Computed values

Cd<sub>2</sub>CoGeO<sub>5</sub> (P2<sub>1</sub>) by PBE+U → highest spin moment of any atom 2.720 Bohr magnetons
VSnSb (Fddd) by GGA-PBE → highest spin moment of any atom 0.000 Bohr magnetons
CaCrNbO<sub>5</sub> (C2/c) by r²SCAN → highest spin moment of any atom 2.730 Bohr magnetons
MgVFeO<sub>4</sub> (Cmcm) by r²SCAN → highest spin moment of any atom 3.590 Bohr magnetons
Mn3CoTi2O8 (I212121) by PBE+U → highest spin moment of any atom 4.590 Bohr magnetons
V<sub>3</sub>Fe<sub>8</sub>Al (P3m1) by GGA-PBE → highest spin moment of any atom 1.590 Bohr magnetons
MnBPO<sub>5</sub> (P3<sub>1</sub>21) by r²SCAN → highest spin moment of any atom 4.620 Bohr magnetons
Ni2PbBi (Amm2) by GGA-PBE → highest spin moment of any atom 0.000 Bohr magnetons
stannite-type Cu<sub>2</sub>FeGeSe<sub>4</sub> by r²SCAN+rVV10 → highest spin moment of any atom 3.278 Bohr magnetons
CdCuV<sub>2</sub>O<sub>7</sub> (C2) by r²SCANh → highest spin moment of any atom 0.740 Bohr magnetons
MgCdCo4O6 (P3m1), +0.75% biaxial strain in the (0001) plane by GGA-PBE → highest spin moment of any atom 2.543 Bohr magnetons, energy difference ΔE with respect to the unstrained lattice 0.817 meV/atom, avg. in-plane stress (+ = tension) 1.298 GPa
LaGdCuO<sub>4</sub> (I4mm), (001) plane strained biaxially by -0.75% by GGA-PBE → highest spin moment of any atom 6.766 Bohr magnetons, energy difference ΔE with respect to the unstrained lattice 1.881 meV/atom, avg. in-plane stress (+ = tension) -2.662 GPa